Computed values

Br4Tc (Pbca) by r²SCAN+rVV10 → E_above_hull 0.0 meV per atom, crystal binding energy relative to isolated atoms 3.08 eV/atom, mass per unit volume 4.83 g/cm³
Ag2Ba4Ga (R-3m) by DFT (r2SCAN) → plasma energy 2.43 eV, rms Fermi velocity ⟨v_F²⟩^(1/2) 3.72 ×10⁵ m/s, ρ·λ 32.4 ×10⁻¹⁶ Ω m², ωp,min 2.40 eV, largest principal value of ωp 2.44 eV, ρλ product along the best axis 31.6 ×10⁻¹⁶ Ω m²
Y2MnPt3Ge4 (P-4m2) by DFT (r2SCAN) (remark: metallic, and in good metals electrons carry most of the heat) → B/G 3.01, compressional wave velocity 4.32 km s⁻¹, transverse wave speed cT 2.07 km s⁻¹, average sound velocity 2.33 km s⁻¹, Debye temperature θD 263 K, minimal lattice thermal conductivity (k_min) 0.68 W/(m·K)
K2MnTe4U (P2/m) by r²SCAN+rVV10 → N(EF) including spin-orbit coupling 0.29 per eV per atom
CuO12Sr4Ti3 (Im-3m) by DFT (r2SCAN) → mean Bader basin volume V_Bader of Sr 15.4 Å³, mean Bader basin volume V_Bader of Cu 7.1 Å³, mean Bader basin volume V_Bader of Ti 6.6 Å³, mean Bader basin volume V_Bader of O 12.2 Å³
K2AgU2Se6 (C2/m) by r²SCAN+rVV10 shifted to the HSE06 gap → index of refraction at 589 nm almost perpendicular to the ab-plane 2.51, index of refraction at 589 nm along a principal axis tilted 5° from b 2.72, index of refraction at 8° to the a-axis for a wavelength of 589 nm 2.74
CrFeO5Y (P21/c) by r²SCAN+U → electron effective mass along an axis tilted 2 degrees from [101] 2.0 m₀, electron m* (∥ b) 3.5 m₀, electron effective mass along an axis tilted 24 degrees from [10−1] 6.6 m₀
Ru2Sb2TaV (Pm) by DFT (r2SCAN) → me* 0.55 m₀
Ge2LaMn (Cmcm) by DFT (r2SCAN) → magnetic moment 0.00 μB per atom
Ag3RuSc2 (P4/mmm) by DFT (r2SCAN) → Sc–Ru nearest-neighbor distance 2.77 Å, Ag–Ag nearest-neighbor distance 2.83 Å
MnNiP6 (C2/m) by DFT (r2SCAN) → volume magnetization μ0M 0.094 T, spin polarization at the Fermi level -88 %
IrMg3Ru2Sn3 (P-62m) by DFT (r2SCAN) → N_4d(EF) of Ru in states/(eV·Ru atom) 0.83, N_5d(EF) of Ir in states/(eV·Ir atom) 0.30, N_5s(EF) of Sn in states/(eV·Sn atom) 0.056, N_5p(EF) of Sn in states/(eV·Sn atom) 0.41
Cs2TcI5Br (I4mm) by r²SCAN+rVV10 → Cs 5p electron count per atom (filled states) 6.0, occupied Cs 5p band center relative to the valence band maximum -7.47 eV, Tc 4d electron count per atom (filled states) 5.6, occupied Tc 4d band center relative to the valence band maximum -2.95 eV, I 5p electron count per atom (filled states) 5.4, occupied I 5p band center relative to the valence band maximum -1.66 eV
Ga4Ta2Y (I4/mmm) by DFT (r2SCAN) → N(EF) 0.35 per eV per atom
Bi2GdIO4 (P4/mmm) by r²SCAN shifted to the HSE06 gap → index of refraction at 589 nm for light polarized perpendicular to the c-axis 2.63, refractive index nc at 589 nm 2.49
Rh2TiSb (I4/mmm) by DFT (r2SCAN) → plasma energy 2.95 eV, rms Fermi velocity ⟨v_F²⟩^(1/2) 3.37 ×10⁵ m/s, ρ·λ 21.9 ×10⁻¹⁶ Ω m², ωp,min 2.71 eV, largest principal value of ωp 3.37 eV, ρλ product along the best axis 20.2 ×10⁻¹⁶ Ω m²
Br10Mo3Se7Te2 (P-1) by r²SCAN + SOC → energy separation of the spin-split valence bands 0.00 meV, valence-band spin-splitting strength αv 0.00 eV Å, conduction band spin-splitting energy 0.00 meV, spin-splitting coefficient αCB 0.00 eV Å
CsNaO5Si2 (Pna21) by DFT (r2SCAN) → calculated band gap Eg 5.31 eV
BNaO8Si3 (P-1) by r²SCAN shifted to the HSE06 gap → direct absorption onset at α = 1 μm⁻¹ 8.21 eV, calculated absorption onset relative to the band gap 1.04 eV, direct absorption onset at α = 10 μm⁻¹ 9.20 eV, coefficient of direct absorption for 589 nm light 0.00 per μm, photovoltaic efficiency limit of a 0.5 μm film from direct optical transitions 0.0 %
RhZn3 (Pmmn) by DFT (r2SCAN) → mean net atomic charge of Rh from Bader analysis -0.76 e, mean net atomic charge of Zn from Bader analysis 0.25 e
Ag2F8KPt (P-1) by DFT (r2SCAN) → spacing between the uppermost valence band and the next one of like spin 0.11 eV
AgLa2Pd (P21/m) by DFT (r2SCAN) → free-carrier plasma energy without interband screening 3.83 eV, minimum principal-axis bare plasma energy ħω_p,min 3.51 eV, lowest bulk plasmon energy 10.76 eV, localized surface plasmon resonance quality factor −ε1/ε2 at 633 nm 0.31, absorptance averaged over the solar spectrum in the opaque limit 42 %, visible transmittance T_vis at a film thickness of 10 nm 38 %
HfO8Si2Ti (I-4m2) by DFT (r2SCAN) → EFG Vzz (Hf) 25.0 ×10²¹ V/m², η of the EFG at Hf 0.00, Hf quadrupolar coupling constant CQ (absolute value) 2035 MHz, highest ν_NQR(Hf) 436 MHz, EFG Vzz (Ti) 3.10 ×10²¹ V/m², η of the EFG at Ti 0.00
Cl6Cs3Ti (C2/c) by r²SCAN+U+rVV10 → ∂Eg/∂p -8.4 meV/GPa, calculated volumetric deformation potential of the energy gap 0.16 eV, calculated volume deformation potential of the minimum direct band gap 0.15 eV, d ln M/d ln V 0.06, inverse volume compressibility 19.3 GPa
perovskite CaH3Ni by DFT (r2SCAN) → mean net atomic charge of Ca from Bader analysis 1.43 e, mean net atomic charge of Ni from Bader analysis 0.00 e, mean net atomic charge of H from Bader analysis -0.48 e
BNSn2Ti4 (P-3m1) by DFT (r2SCAN) → formation energy per atom -0.86 eV/atom
Mn4As6S3 (R3m) by DFT (r2SCAN) → mean Bader basin volume V_Bader of Mn 10.5 Å³, mean Bader basin volume V_Bader of As 23.3 Å³, mean Bader basin volume V_Bader of S 24.7 Å³
CeU2S5 (Pna21) by DFT (r2SCAN) → depth of the other spin channel's band edge below the valence band maximum 1.40 eV, opposite-spin conduction band edge above the CBM 0.27 eV
CoAsS (P213) by DFT (r2SCAN) → incompressibility 142 GPa
In3NiSc8 (P63mc) by DFT (r2SCAN) → EFG Vzz (Ni) 2.28 ×10²¹ V/m², η of the EFG at Ni 0.01, Ni quadrupolar coupling constant CQ (absolute value) 8.92 MHz, highest ν_NQR(Ni) 4.46 MHz, EFG Vzz (In) 4.74 ×10²¹ V/m², η of the EFG at In 0.92
HfTiMn2Ir2Al2 (P-4m2) by DFT (r2SCAN) → B/G 2.41, compressional wave velocity 4.89 km s⁻¹, transverse wave speed cT 2.53 km s⁻¹, average sound velocity 2.83 km s⁻¹, Debye temperature θD 340 K, minimal lattice thermal conductivity (k_min) 0.90 W/(m·K)
Bi6I12PbPt (R-3) by r²SCAN shifted to the HSE06 gap + SOC → long-wavelength refractive index 3.04, high-frequency dielectric constant 9.24, index of refraction at 589 nm 3.56, Δn (long-wavelength limit) 0.065, refractive-index anisotropy at 589 nm 0.582, direct absorption onset at α = 1 μm⁻¹ 1.32 eV